We ran r²SCAN on hexagonal LaCu (No. 194) and found that its cell volume per atom is 26 A^3/atom.
We ran SevenNet-l3i5 (machine-learned potential) on tetragonal NaLaRu2O6 (No. 123) and found that its isotropic shear modulus μ (Hill approximation) is 45.08 GPa, its Young's modulus (Voigt–Reuss–Hill average) is 124.2 GPa, its elastic tensor component C11 is 270.4 GPa, its elastic tensor component C12 is 93.72 GPa, its elastic tensor component C13 is 135.8 GPa and its elastic tensor component C33 is 248.0 GPa.
We ran PBEsol+DMFT on orthorhombic Mn3Pt4Ni (No. 65) (+3.6% [100] uniaxial strain) and found that its largest long-lived d-shell local moment in the paramagnetic state is 3.795 μB and its largest instantaneous d-electron local moment is 3.923 μB.
We ran vdW-DF3-opt1 on trigonal Hf2TaS5Te (No. 156) and found that its heat of formation is -1.4 eV atom⁻¹.
We ran vdW-DF3-opt2 on Sn4Ge2S3Te3 (P2/m) and found that its computed band gap is 0.0 eV.
We ran r²SCAN on trigonal Ba2SrAl2SnO9 (No. 164) (biaxially strained by +0.75% in the (0001) plane) and found that its (0001) out-of-plane strain is -0.505 %.
We ran r2SCAN+rVV10 on AlVCl4I2 (C2/m) (on the lattice of VCrCl4I2) and found that its net magnetization is 0.2 Bohr magnetons per atom.
We ran rVV10 on HfTaS2Te2 (P3m1) and found that its cell volume per atom is 25 A^3/atom.
We ran GGA-PBEsol on orthorhombic Fe5Ge (No. 65) (remark: doubtful: it relaxed to a cell whose proportions differ from the given one's by over 8%) and found that its DOS within ~0.2 eV of E_F is 1.006 states/eV per atom, its spin polarization near E_F is -5.52 % and its largest single-site spin moment (m_max) is 2.259 μB.
We ran r²SCAN on trigonal Hf4Si2CN (No. 164) and found that its ρ_calc is 10.94 g/cm^3, its avg. NN distance r_NN is 2.389 Å, its lattice parameter a is 3.237 Å, its c is 13.31 Å and its average distance from the Hf site to its 3 nearest neighbors is 2.260 Å.
We ran HSE06 on tetragonal MoPd2Ag (No. 123) (at 16 GPa) and found that its computed band gap is 0.0 eV.
When monoclinic AuAsTe (No. 15) is calculated with r²SCAN, the heat of formation is -0.1 eV atom⁻¹.